r2SCAN gives a (110) film of TaNbVW (about 11 Å thick, with Ti for the outermost Nb) a density of states within about 0.2 eV of the Fermi energy of 1.352 states/eV per atom.
PBEsol predicts that a (010) surface slab of Al1 Ca1 Ni1 (~8 Å thick, indexed on the ordered crystal's axes, outermost Ni replaced by Pd) has a work function Φ of 3.20 eV.
r2SCAN predicts that a (010) surface slab of Co6 Ta1 Ti5 (film thickness ~12 Å, {110}-oriented with respect to the parent cubic axes, Ir in place of the outermost Co) has a density of states within about 0.2 eV of the Fermi energy of 0.698 states/eV per atom, an electron spin polarization in an energy window around EF of 52.51 % and a largest on-site spin moment of 1.392 μ_B.
LDA predicts that the point defect Hg_{In} in rhombohedral In1 Li1 O6 Pb2 (R3, No. 146) (1 out of 4) (remark: doubtful: it includes the strain energy of another functional's geometry) has a ΔE_sub of 4.24 eV.
r2SCAN gives the point defect B_{i}^{0} in trigonal Al2 C4 Ta5 W1 (P-3m1, No. 164) (supercell size: 48 atoms) a density of states within about 0.4 eV of the Fermi energy of 0.311 states/eV per atom.
rVV10 gives RhGaSe3 (P21/m) a formation energy of -0.41 eV/atom.
MACE-MPA-0+D3(BJ) (machine-learned potential) gives tetragonal Cd2 Hg1 Mg1 Te4 (I-4, No. 82) a Voigt–Reuss–Hill shear modulus of 11.58 GPa, a polycrystalline Young's modulus (Hill) of 31.61 GPa, a single-crystal elastic constant C11 of 47.39 GPa, a single-crystal elastic constant C12 of 35.24 GPa, a single-crystal elastic constant C13 of 34.82 GPa and a single-crystal elastic constant C33 of 46.42 GPa.
LDA predicts that trigonal Bi2 Ti1 Zr6 (P31m, No. 157) has a density of states within about 0.4 eV of the Fermi energy of 0.869 states/eV per atom.
r2SCAN+SOC predicts that the point defect Ir_{Al}^{0} in hexagonal Al3 Ir1 Ta2 (P63/mmc, No. 194) (36-atom supercell, referenced to the pure elements) (remark: doubtful: it includes the strain energy of another functional's geometry) has a defect formation energy of -0.24 eV.
r2SCAN+rVV10 gives rhombohedral Ni6 W7(10-11) (R-3m, No. 166) (d_slab = 12.2 Å) a work function Φ of 4.71 eV.
LDA predicts that chalcopyrite ZnSiSb2(1 1 0) (d_slab = 12.8 Å) has an IP of 4.84 eV.
PBEsol predicts that hexagonal B1 Te1 Zr2(11-20) (P63/mmc, No. 194) (d_slab = 9.0 Å) has a surface formation energy of 1.91 J/m².
rSCAN gives Nb2Cr3Mo (R-3m) (remark: doubtful: it includes the strain energy of another functional's geometry) a formation energy of 0.17 eV/atom.
When HfSe3 (P21/m) is measured, the optical gap is 1.02 eV (ZrSe3 type, diffuse reflectance spectroscopy). HSE06+D3(BJ) gives HfSe3 (P21/m) a calculated largest spacing between adjacent energy levels near the Fermi level of 0.965 eV and a calculated occupied-unoccupied gap of 0.965 eV.
r2SCAN gives the point defect Pb_{Al} (14-fold site) in monoclinic Al8 Cr4 La1 (C2/m, No. 12) (1 out of 16) (remark: doubtful: it includes the strain energy of another functional's geometry) a ΔE_sub of 1.37 eV.
PBEsol predicts that tetragonal Cu1 Sr2(1 0 1) (I4/mcm, No. 140) (d_slab = 12.9 Å) has a surface formation energy of 0.41 J/m².
r2SCAN+rVV10 gives Pd2SiGeSe6 (Cm) an average electron effective mass of 0.36 m_0.
PET-OMAD-S (machine-learned potential) gives tetragonal Hg1 Na2 Se4 Sn1 (I-42m, No. 121) a V/N of 24.6 Å3/atom.
PBEsol predicts that hexagonal Ir3 Mn1 (P63/mmc, No. 194) (remark: not the ground state) has a formation energy of -0.14 eV/atom.
r2SCAN gives cubic Hf3 Mn4 Ru4 Ti4 Zr1 (P-43m, No. 215) (remark: doubtful) a formation energy of -0.39 eV/atom.
rVV10 predicts that the point defect V_{Pb}^{0} (4-fold site) in trigonal Pb1 S2 Zn1 (P3m1, No. 156) (32-atom supercell, referenced to the pure elements) has a defect formation energy of 2.20 eV.
HSE06 gives the point defect Vac_{Pt}^{0} (site 1 of 5) in tetragonal Mo1 Pt14 V1 (P4/mmm, No. 123) (supercell size: 32 atoms) a largest on-site spin moment of 1.944 μ_B.
sX-LDA gives the (1 0 0) surface of tetragonal lithia (Li2O) (P42/mnm, No. 136) (d_slab = 10.7 Å) (remark: doubtful: it includes the strain energy of another functional's geometry) a surface formation energy of 1.05 J/m².
PBEsol gives the point defect As_{Ga}^{0} in trigonal Al4 As6 Ga1 In1 (P3m1, No. 156) (supercell size: 48 atoms) a calculated occupied-unoccupied gap of 0.000 eV.